{"formula": "rock-salt potassium bromide (001) surface", "sg": "No. 225", "case": "film thickness 16.4 Å", "xc": "HSE06", "surface energy γ [J/m^2]": 0.1}
{"formula": "CoNiZnGe", "sg": "No. 216", "case": "neutral Ge-on-Co antisite defect, 32-atom supercell, elemental reference states", "xc": "PET-OMat-S (machine-learned potential)", "formation enthalpy [eV]": 1.8}
{"formula": "Rh6SnSb", "sg": "Fm-3m", "case": "As substituting for Sn, 1 in 4", "xc": "r2SCAN", "a-axis lattice constant [Å]": 7.827, "mean dopant–neighbour distance over the 12 closest atoms [Å]": 2.734, "atomic volume change ΔΩ/Ω_0 [%]": -0.889}
{"formula": "Zn3SSeTe (100) surface", "sg": "No. 44", "case": "film thickness 8.1 Å", "xc": "HSEsol", "remark": "doubtful: it includes the strain energy of another functional's geometry", "surface energy γ [J/m^2]": 0.4}
{"formula": "Fe2Ni5 (110) surface", "sg": "No. 15", "case": "film thickness 8.0 Å", "xc": "HSE12s", "density of states within about 0.2 eV of the Fermi energy [states/eV per atom]": 0.199, "spin polarization near the Fermi level [%]": -8.99, "largest local spin magnetic moment μ_spin [μ_B]": 3.465}
{"formula": "RbNa2AcI6", "sg": "No. 146", "case": "Sr replacing Ac, sublattice concentration 1/4", "xc": "r2SCAN", "a-axis lattice constant [Å]": 8.298, "unit-cell edge length c [Å]": 22.91, "mean dopant–neighbour distance over the 6 closest atoms [Å]": 3.312, "atomic volume change ΔΩ/Ω_0 [%]": -0.607}
{"formula": "ThOHCl", "sg": "No. 166", "xc": "r²SCAN+D3(BJ)", "a-axis lattice constant [Å]": 3.915, "unit-cell edge length c [Å]": 30.33, "ρ_calc [g/cm³]": 7.041, "avg. NN distance r_NN [Å]": 2.438, "average layer-to-layer distance [Å]": 10.11}
{"formula": "Chevrel-phase Mo3Te4", "case": "Ta replacing Mo, sublattice concentration 1/12", "xc": "r2SCAN", "a-axis lattice constant [Å]": 10.46, "unit-cell edge length c [Å]": 11.90, "mean dopant–neighbour distance over the 9 closest atoms [Å]": 2.827, "atomic volume change ΔΩ/Ω_0 [%]": -0.025}